formula & symmetry & case & method & result & measured \\
\hline
cesium thallium titanium chloride (CsTlTiCl$_6$) & P3m1 & - & DFT (PBEsol) & density 3.971 g/cm³; average nearest-neighbor distance 2.551 Å; unit-cell edge length a 6.957 Å; lattice constant c 5.964 Å; average distance from the Cl site to the atoms in its nearest-neighbour shell 2.338 Å & - \\
ordered ScTa$_{0.5}$Nb$_{0.5}$N$_2$ & P3m1 & +1.2% equibiaxial strain in (11$\bar{2}$0) & PET-OMat-S (machine-learned potential) & energy difference ΔE with respect to the unstrained lattice 4.918 meV atom⁻¹; average in-plane stress (tensile positive) 5.980 GPa & - \\
HfTaO4 & R-3m & - & TPSS & average DOS within approximately ±0.2 eV of the Fermi level 0.881 states/eV per atom & - \\
rock-salt lead(II) selenide & Fm$\bar{3}$m & -0.8% equibiaxial strain in (001) & PW91 & calculated smallest direct gap 0.348 eV & unstrained PbSe (rocksalt, Fm-3m): smallest direct gap 0.29 eV (300 K, direct) \\